Calculated properties

With r2SCAN+rVV10 with HSE06 band edges, we obtain for Ba2ZnSb2(010) [Ibam] with a ZnSiN2(010) [Pna2_1] overlayer a band offset VBM(film) − VBM(substrate) of -2.29 eV and a band offset CBM(film) − CBM(substrate) of 1.97 eV.
With r2SCAN+rVV10 with HSE06 band edges, we obtain for Fdd2 Sr3P4(010) on F-43m ZnS(110) a band offset VBM(film) − VBM(substrate) of 1.87 eV and a band offset CBM(film) − CBM(substrate) of -0.03 eV.
With r2SCAN+rVV10 with HSE06 band edges, we obtain for ZnPtF6(01-12) [R-3] with a C(110) [Fd-3m] overlayer a band offset VBM(film) − VBM(substrate) of 1.02 eV and a band offset CBM(film) − CBM(substrate) of 2.06 eV.
With r2SCAN+rVV10 with HSE06 band edges, we obtain for Rb2S(111) [Fm-3m] with a Tl2O(0001) [R-3m] overlayer a band offset VBM(film) − VBM(substrate) of -0.57 eV and a band offset CBM(film) − CBM(substrate) of -2.56 eV.
With r2SCAN+rVV10 with HSE06 band edges, we obtain for Si3Ge(210) [P-4m2] [diamond structure (310)] with a Sr2Sn(001) [Pnma] overlayer a band offset VBM(film) − VBM(substrate) of 0.11 eV and a band offset CBM(film) − CBM(substrate) of -0.19 eV.
With r2SCAN+rVV10 with HSE06 band edges, we obtain for RbI(100) [Fm-3m] with a ZrO2(001) [P4_2/nmc] overlayer a band offset VBM(film) − VBM(substrate) of -1.60 eV and a band offset CBM(film) − CBM(substrate) of -0.51 eV.
Calculations on Si(110) [Fd-3m] with a ZnSiAs2(110) [I-42d] overlayer with hybrid DFT (HSE06) (remark: not checked against measurements) yield a band offset VBM(film) − VBM(substrate) of -0.15 eV and a band offset CBM(film) − CBM(substrate) of 0.42 eV.
With hybrid DFT (HSE06), we obtain for InP(100) [F-43m] with a CdSnAs2(100) [I-42d] overlayer, fit 2 (remark: not checked against measurements) a band offset VBM(film) − VBM(substrate) of 0.48 eV and a band offset CBM(film) − CBM(substrate) of -0.72 eV.